Simulation summary

K2Li4LaAcAs4 (C2/m) by HISS+SOC → calculated electronic band gap 1.60 eV
CaLa2AgAl3Ge2 (Amm2, orthorhombic) by r2SCAN+SOC → electronic DOS in a window of about ±0.2 eV centered on the Fermi energy 0.435 states/eV per atom
ZrTiZn (P4/nmm, tetragonal) by PBEsol+DMFT → largest long-lived d-shell local moment in the paramagnetic state 0.177 μB, maximum instantaneous local moment of a d shell 1.699 μB, quasiparticle mass enhancement 1.087
ZrP2O6F2 (P-3m1) by HSE06+D3(BJ) → elastic stiffness c33 18.54 GPa, elastic stiffness c44 26.00 GPa, isotropic Poisson ratio (VRH) 0.193
ordered Ba0.5Sr0.5SnN2 (I-4, tetragonal), uniaxial [110] strain of +1%, laterally clamped by r²SCAN → static εr 16.7
barium gallate (I41/a, tetragonal) by GGA-PBEsol (remark: doubtful) → directional harmonic mean hole mass ⟨1/mh*⟩⁻¹ 3.543 mₑ
ordered Mg0.4Hg0.2Zn0.4Te (R3m, rhombohedral), P = 2 GPa by r²SCAN → calculated electronic band gap 1.17 eV
ordered Mg0.75Hg0.25Se (P-43m, cubic) by GGA-PBEsol → average high-frequency dielectric constant 6.119, orientation-averaged phonon thermal conductivity at room temperature 3.004 W/m-K, mean κ_lat of the monoisotopic crystal at room temperature 3.075 W/m-K, polarization-averaged long-wavelength refractive index 2.474, birefringence n∥ − n⊥ relative to the optic axis 0.000
BiGaO3 (Cm, monoclinic) by MS2 → electron effective mass m* 0.38 mₑ
ordered In0.25Ga0.5Al0.25Sb (Amm2, orthorhombic), -1% (100) biaxial strain by HSE → calculated Eg^dir 0.838 eV, strain energy Es 2.193 meV/atom, average of the two in-plane principal stresses (tension taken as positive) -1.118 GPa
Sc3Ga2N5 (C2/m) by r²SCAN → wavenumber of the lowest-lying optical phonon at the Brillouin zone centre (negative if imaginary) 89.34 cm^-1
Rb2N3I (P4/mbm, tetragonal) by HSE → formation energy -0.62 eV/atom
CrNiO3 (R-3, rhombohedral) by DFT-LDA → electronic DOS in a window of about ±0.2 eV centered on the Fermi energy 0.604 states/eV per atom, highest spin magnetic moment among all atomic sites 1.543 μB
ordered Ga0.25Al0.75As0.25Sb0.75 (Amm2, orthorhombic) by r²SCAN → formation energy -0.30 eV/atom
YbWO4 (Cmmm, orthorhombic) by GGA-PBEsol → a 6.919 Å, b 7.088 Å, average distance from the Yb site to its 6 nearest neighbors 2.234 Å
ordered Hf0.5Ti0.5GeO4 (I-4, tetragonal), P = 4 GPa by r²SCAN → static εr 22.1